{"compound": "Ti atom migration along the coincidence-matched Rh(111)/TiN(111) heterointerface with N-terminated TiN", "system": "16:13 lattice match, 13.9° rotation, strains of -0.4% and -0.4% in TiN", "method": "GGA-PBEsol", "remark": "the same calculation in r2SCAN missed its lab check; an idealized interface", "Ti–V pair migration energy along [-101] (Rh sites) [eV]": 2.29, "Ti–V pair migration energy along [1-21] (Rh sites) [eV]": 2.29}